First-principles data

GGA-PBEsol predicts that a (001) film of InTi (~10 Å thick ({10-10} of the parent hexagonal lattice), outermost In replaced by Cd) has a mean nearest-neighbour distance of 2.874 Å, a vertical distance between the top and bottom atoms of 8.508 Å and a nearest-neighbour distance from a substitution site to the rest of the slab of 2.880 Å.
r²SCAN predicts that a neutral Sr vacancy in SrBeSbH (P3m1) (72-atom cell) has a mean outward displacement of first-shell atoms from the defect site of 0.040 Å and a maximum host-atom displacement of 0.103 Å.
r²SCAN gives the Co$_{2}$CuRu$_{3}$ (010) surface (#38) (3.9 Å thick film) (remark: doubtful) a magnetic moment of 0.9 Bohr magnetons per atom.
rev-vdW-DF2 predicts that the AuGa$_{2}$RhSr (110) surface (#129) (6.5 Å thick film) has a DOS near E$_{F}$ (about ±0.2 eV) of 0.544 states/eV per atom.